First-principles data

| Formula | Symmetry | Case | Method | Remark | Result |
|---|---|---|---|---|---|
| Ti4Zr | C2/m | Ti-site Sc, 1 out of 24 | HSE12 | - | density of states within about 0.4 eV of the Fermi level 0.851 states/eV per atom |
| Sn4S3Se3Te2 | Pm | - | DFT-LDA | - | density of states within about 0.4 eV of the Fermi level 0.227 states/eV per atom |
| hP16-WB3 | - | neutral B vacancy defect, 48-site supercell | r2SCAN meta-GGA | - | density of states within about 0.4 eV of the Fermi level 0.125 states/eV per atom |
| Co2B | I4/mcm | Ag substituting for Co, 1 in 16 | r2SCAN+rVV10 | - | density of states within about 0.4 eV of the Fermi level 0.680 states/eV per atom; spin polarisation near the Fermi level -62.39 %; net spin moment of the cell 19.66 μB; largest spin moment on one atom 1.531 μB |
| AuSrAs | P-6m2 | Au-site Hg (site 2 of 2), 1 out of 12 | vdW-DF3-opt2 | - | density of states within about 0.4 eV of the Fermi level 0.181 states/eV per atom |
| Mn2CoGa | F-43m | Ti substituting for Co, 1 in 8 | r2SCAN meta-GGA | doubtful | density of states within about 0.4 eV of the Fermi level 0.563 states/eV per atom; spin polarisation near the Fermi level -16.96 %; net spin moment of the cell 60.18 μB; largest spin moment on one atom 3.648 μB |
| Zn4Pt8Sc15Zr | R3m | - | BEEF-vdW | - | density of states within about 0.4 eV of the Fermi level 0.806 states/eV per atom |
| NbTiK2O6 | P4mm | neutral O vacancy defect (site 4 of 4), 30-site supercell | r2SCAN meta-GGA | - | density of states within about 0.4 eV of the Fermi level 0.025 states/eV per atom; spin polarisation near the Fermi level -56.44 %; net spin moment of the cell 1 μB; largest spin moment on one atom 0.451 μB |